DFT results

## Cl:Si$_{0.5}$Ge$_{0.5}$(100)-(2×1) with both atoms of every dimer singly Cl-terminated, surface Ge atom (bonded to Cl, Si and Ge, and to C of the adsorbate; 2.0 Å below the adsorbate-free surface's top heavy atom) beside reacted C2H4 (inserted into a surface Ge-Si bond), areal coverage of 0.82 per square nanometer
r2SCAN+rVV10 results
remark: one random arrangement of the alloy; other products may be lower
bond length Ge-Cl: 2.17 Å
bond length Ge-Si: 2.40 Å
bond length Ge-Ge: 2.41 Å
bond length Ge-C (to the adsorbate): 1.96 Å